DFT results

formula	space group	functional	result
orthorhombic Co3Mn2Si	Cmmm	GGA-PBEsol	phonon contribution to the resistivity at T = 300 K along the best-conducting axis 27.08 μΩ·cm
GaSiO3	P-31m	HSE	computed lowest direct bandgap 5.41 eV; calculated density 4.24 g/cc; E_hull (compound itself excluded from the hull) 63 meV/atom
CuCrTeO6	P42nm	Meep, on r2SCAN+U	extinction ratio of the wire grid at 365 nm 6.5 dB; pass-axis transmittance of the wire grid at 365 nm 80 %
orthorhombic AlB2Co2(111) surface	Cmmm	r²SCAN	work function Φ 4.98 eV